DFT results

Task: estimate the r2SCAN+rVV10 result for RaAg2SnSe4 [I222].
Answer: hole mass (along b) 0.29 m_e, hole mass (along a) 0.40 m_e and hole mass (along c) 0.64 m_e

Q: What does r2SCAN+rVV10 give for KCaAs [P4/nmm]?
A: The hole mass (in the ab plane) is 3.0 m_e and the hole mass (along c) is 10 m_e.